Simulation summary

We ran HSE06 on cubic Cs2NaTlF6 (cesium sodium thallium fluoride) (space group Fm-3m) and found that its average volume per atom is 18.7 Å3/atom.
We ran PET-MAD-S 1.6 (machine-learned potential) on zinc-blende BP (space group F-43m) (+2% uniaxial strain along [110], other dimensions held) and found that its E_strain is 5.671 meV atom⁻¹ and its σ (uniaxial, tension positive) is 7.539 GPa.